DFT results

[r²SCAN] PbNb2O6 [R3], -0.5% biaxial strain in the (0001) plane: electron effective mass m* = 4.48 m_e
[LAK] YNiC2 [Amm2], -1% biaxial strain in the (001) plane: N(E) within ~0.2 eV of EF = 0.287 states/eV per atom, avg. Fermi velocity vF = 3.853 10⁵ m/s, strain energy = 2.400 meV atom⁻¹, mean biaxial stress (tension positive) = -2.900 GPa
[GGA-PBE] tetragonal gallium titanium tantalum oxide (GaTiTaO6) [P4_2nm], external pressure of 2.5 GPa: ΔV/V = -1.195 %
[PET-OMat-S (machine-learned potential)] monoclinic yttrium scandium indium nitride (YSc4InN6) [Cm]: V/N = 12 Å3/atom